Computed values

1. carbon tetrabromide (I-42m): r2SCAN+D3(BJ) conduction-band effective mass 1.23 m₀
2. RbCaSbBr6 (P312): LDA (remark: doubtful: it relaxed to a cell whose proportions differ from the given one's by over 8%) conduction-band effective mass 0.73 m₀